Formula & Case & Theory & Remark & Result \\
\hline
amorphous ternary oxide containing gallium and zinc in a mole ratio of 1 to 5 & Zn atom (bonded to 3 O; 3.52 Å from the defect) at an O vacancy holding two H (charge +2; as one H on metal and a hydroxyl; the missing O was bonded to 4 Zn; nearest metals Zn at 1.9 Å, Zn at 1.9 Å, Zn at 2.3 Å, Zn at 2.9 Å and Zn at 3.1 Å) & r2SCAN & such values missed their lab check; a learned potential made the glass & quadrupole coupling C_Q of ⁶⁷Zn 52.2 MHz; field-gradient asymmetry η 0.27 \\
amorphous 1:4:1 indium-gallium-zinc oxide & Zn atom (bonded to 5 O at 1.95 to 2.22 Å), defect-free, quenched sample 4 & HSE06 on r²SCAN geometries & such values missed their lab check; a learned potential made the glass & quadrupole coupling C_Q of ⁶⁷Zn 21.2 MHz \\
amorphous ternary oxide containing gallium and zinc in a mole ratio of 2 to 1 & Zn atom (bonded to 5 O; to 4 O without the defect; 2.58 Å from the defect) at interstitial H (charge +1; as a hydroxyl; nearest metals Ga at 2.3 Å, Zn at 2.6 Å, Zn at 2.6 Å, Ga at 3.1 Å and Zn at 3.1 Å) & HSE06 on r²SCAN geometries & such values missed their lab check; a learned potential made the glass & quadrupole coupling C_Q of ⁶⁷Zn 20.2 MHz \\
amorphous ternary oxide containing indium and zinc in a mole ratio of 1 to 5 & Zn atom (bonded to 4 O; 2.67 Å from the defect) at an O vacancy holding one H (charge +1; as H on metal; the missing O was bonded to 4 Zn; nearest metals Zn at 1.9 Å, Zn at 2.0 Å, Zn at 2.2 Å, Zn at 2.3 Å and Zn at 2.7 Å) & LAK on r²SCAN geometries & such values missed their lab check; a learned potential made the glass & quadrupole coupling C_Q of ⁶⁷Zn 11.1 MHz \\
amorphous In-Zn oxide (In:Zn = 1:3) & Zn atom (bonded to 4 O at 1.94 to 2.02 Å), defect-free, quenched sample 6 & r2SCAN & such values missed their lab check; a learned potential made the glass & quadrupole coupling C_Q of ⁶⁷Zn -13.0 MHz; field-gradient asymmetry η 0.40 \\
amorphous 2:1:3 indium-gallium-zinc oxide & Zn atom (bonded to 4 O; 3.89 Å from the defect) at an O vacancy (charge 0; the missing O was bonded to 1 In, 1 Ga and 2 Zn; nearest metals Zn at 1.6 Å, Zn at 1.6 Å, In at 2.0 Å, Ga at 2.3 Å and Zn at 3.3 Å) & r2SCAN & such values missed their lab check; a learned potential made the glass & quadrupole coupling C_Q of ⁶⁷Zn 16.0 MHz; field-gradient asymmetry η 0.34 \\
amorphous 1:2:1 indium-gallium-zinc oxide & Zn atom (bonded to 4 O; 3.16 Å from the defect) at an O vacancy holding two H (charge +2; as one H on metal and a hydroxyl; the missing O was bonded to 2 Ga and 1 Zn; nearest metals Ga at 1.7 Å, Zn at 2.1 Å, Ga at 2.9 Å, Ga at 3.1 Å and Zn at 3.3 Å) & HSE06 on r²SCAN geometries & such values missed their lab check; a learned potential made the glass; includes a lasting rearrangement of the glass & quadrupole coupling C_Q of ⁶⁷Zn -29.8 MHz \\
amorphous ternary oxide containing gallium and zinc in a mole ratio of 1 to 2 & Zn atom (bonded to 4 O at 1.86 to 2.30 Å), defect-free, quenched sample 6 & r2SCAN & such values missed their lab check; a learned potential made the glass; the sign means little, as η is near 1 & quadrupole coupling C_Q of ⁶⁷Zn 41.7 MHz; field-gradient asymmetry η 0.94 \\